monolayer arsenene on Cu(110) was studied in r2SCAN+rVV10, where its ideal work of separation (unrelaxed) equals 1.19 J m⁻², its interlayer distance equals 2.18 angstrom, its work function Φ of the contact equals 4.49 eV and its sheet-induced vacuum level shift equals -0.250 eV.